Calculated properties

Ir$_{3}$Rh$_{3}$Pt$_{2}$Al$_{8}$ (Fmm2, orthorhombic) was studied in r2SCAN, where its ΔH$_{f}$ equals -1.06 eV per atom.

Li$_{7}$Mg$_{5}$Ni$_{4}$Ag$_{2}$ (Cm, monoclinic) was studied in PBEsol, where its ΔH$_{f}$ equals 0.00 eV per atom.